DFT results

At the hybrid DFT (HSE06) level, Pb2CdSn3S6 (lead cadmium tin sulfide) (P-1, triclinic) shows a theoretical largest gap near EF of 0.890 eV and a theoretical E_gap (HOMO-LUMO) of 0.890 eV.
At the TM level, a 2D sheet of HfSn3S4Se4 (Cm, monoclinic) (layer number N = 1) shows an electron affinity of 5.7 eV.
At the OFR2 level, Mg substituting for Mo in Mo3Al2C (P4132) (1 in 12) shows a N(E) within ~0.4 eV of EF of 0.546 states/eV per atom.
According to PET-OMat-S (machine-learned potential), the Pt-Ag compound Pt4Ag (C2/m, monoclinic) has an atomic volume of 16 A^3/atom.
At the DFT (r2SCAN) level, EuAu2Ge2 (europium gold germanide) (I4/mmm, tetragonal) shows a N(E) within ~0.4 eV of EF of 1.305 states/eV per atom, a spin polarization ratio near the Fermi energy of 78.05 % and a maximum local spin moment of 6.463 Bohr magnetons.
According to DFT (r2SCAN), the CsRbHOCl(010) surface (Cm, monoclinic) (10.8 Å thick) has a geometric slab thickness excluding atomic radii of 9.108 Å and a closest atom–atom distance of 0.961 Å.
At the DFT-LDA level, the USbS(100) surface (P4/nmm, tetragonal) (8.0 Å thick) shows a workfunction of 4.2 eV.
According to optPBE-vdW, a neutral V_Hg center (site 2 of 4) in Cd4Hg4S5Te3 (Pm, monoclinic) (pure-element reservoirs, 32-atom supercell) (remark: doubtful: it includes the strain energy of another functional's geometry) has a ΔEf of 0.5 eV.
According to DFT (r2SCAN), the (100) face of Co2B (cobalt boride) (I4/mcm, tetragonal) (7.4 Å thick) (remark: doubtful: it includes the strain energy of another functional's geometry) has a surface formation energy of 3.4 J/m².
According to PBEsol+U+D3(BJ), a slab model of the (11-20) surface of GdPtP (gadolinium platinum phosphide) (about 10 Å thick, with yttrium in place of the outermost gadolinium) has a workfunction of 4.2 eV.
At the MACE-MPA-0 (machine-learned potential) level, IrPdNi4Ge4Si2 (I4mm, tetragonal) shows a formation enthalpy of -0.2 eV/atom.
According to hybrid DFT (HSE06), a neutral V_Ti center (site 2 of 2) in Ti3Ir2NiInAl2 (Amm2, orthorhombic) (pure-element reservoirs, 27-atom supercell) (remark: doubtful: it includes the strain energy of another functional's geometry) has a ΔEf of 3.8 eV.
According to DFT (r2SCAN), the (10-10) face of Zr-Pt-Au-Al compound Zr3Pt2AuAl3 (P-62m, hexagonal) (11.8 Å thick) has a surface formation energy of 2.1 J/m².
At the evGW0@PBEsol level, a Se_Te center (next to 4 Y) in SrY2Te4 (strontium yttrium telluride) (Cmcm, orthorhombic) (site fraction 1/16) shows a theoretical largest gap near EF of 1.249 eV and a theoretical E_gap (HOMO-LUMO) of 1.249 eV.
At the r²SCAN+D3(BJ) level, a 2D sheet of In2SeS (P6_3mc, hexagonal) (2L) shows an electron effective mass m* of 0.21 mₑ.
At the DFT (PBEsol) level, the (101) face of Fe5AlSi4 (iron aluminum silicide) (P4/mmm, tetragonal) (5.4 Å thick) shows a magnetic moment of 0.5 Bohr magnetons per atom.